Relaxed structures from a DFT study of the reaction AlH3(N(CH3)3)* → AlH2(N(CH3)3)* + H* on Al-terminated Al3Ta(110) precovered with 7.2 Br per nm²

They can include metastable forms and reference structures, such as a clean host or a free molecule. Learned potentials proposed many of the starting structures, and made any amorphous part.

A slab (Al66Br10Ta18), relaxed in rev-vdW-DF2 with the first 48 atoms held:
94
Lattice="10.8783 0 0 -2.7196 12.8247 0 0 0 27.5" pbc="T T F"
Al 1.36 2.138 6
Al 4.079 2.138 6
Al 6.799 2.138 6
Al 9.518 2.138 6
Al -1.36 6.412 6
Al 1.36 6.412 6
Al 4.079 6.412 6
Al 6.799 6.412 6
Al -1.36 10.687 6
Al 1.36 10.687 6
Al 4.079 10.687 6
Al 6.799 10.687 6
Al 0 0 7.36
Ta 2.72 0 7.36
Al 5.439 0 7.36
Ta 8.159 0 7.36
Ta 0 4.275 7.36
Al 2.72 4.275 7.36
Ta 5.439 4.275 7.36
Al 8.159 4.275 7.36
Al 0 8.55 7.36
Ta 2.72 8.55 7.36
Al 5.439 8.55 7.36
Ta 8.159 8.55 7.36
Al 1.36 2.138 8.72
Al 4.079 2.138 8.72
Al 6.799 2.138 8.72
Al 9.518 2.138 8.72
Al -1.36 6.412 8.72
Al 1.36 6.412 8.72
Al 4.079 6.412 8.72
Al 6.799 6.412 8.72
Al -1.36 10.687 8.72
Al 1.36 10.687 8.72
Al 4.079 10.687 8.72
Al 6.799 10.687 8.72
Ta 0 0 10.079
Al 2.72 0 10.079
Ta 5.439 0 10.079
Al 8.159 0 10.079
Al 0 4.275 10.079
Ta 2.72 4.275 10.079
Al 5.439 4.275 10.079
Ta 8.159 4.275 10.079
Ta 0 8.55 10.079
Al 2.72 8.55 10.079
Ta 5.439 8.55 10.079
Al 8.159 8.55 10.079
Al 1.352 2.143 11.444
Al 4.066 2.142 11.41
Al 6.782 2.13 11.425
Al 9.51 2.138 11.403
Al 1.364 6.403 11.417
Al 4.106 6.381 11.433
Al 9.495 6.411 11.412
Al 1.375 10.7 11.421
Al 4.097 10.699 11.439
Al 6.794 10.698 11.378
Al -1.356 10.703 11.458
Al 6.79 6.387 11.593
Ta 2.729 0.03 12.713
Ta 5.386 4.206 12.749
Ta -0.031 4.269 12.719
Ta 2.731 8.54 12.722
Ta 8.176 0.029 12.829
Ta 8.165 8.575 12.769
Al 0.044 0.032 12.947
Al 2.679 4.268 12.945
Al 8.136 4.258 12.924
Al 5.44 8.507 12.93
Al 5.434 0.004 12.979
Al 0.011 8.592 13.09
Al 6.937 10.634 13.953
Al 4.083 2.113 14.103
Al 9.513 2.195 14.102
Al 1.248 6.388 14.113
Al 9.487 6.411 14.074
Al 3.933 6.468 14.134
Al 1.293 10.746 14.117
Al 6.782 2.152 14.205
Al 3.942 10.58 14.153
Al -1.315 10.757 14.242
Al 1.359 2.153 14.285
Br 5.809 5.428 15.238
Al 7.395 7.878 15.238
Br 5.625 11.869 15.586
Br -0.357 1.79 16.271
Br 3.071 2.485 16.274
Br 2.427 6.274 16.264
Br 2.364 10.837 16.304
Br 9.056 6.475 16.532
Br 6.833 2.174 16.556
Br -1.599 10.831 16.582
Br 5.975 8.552 16.942
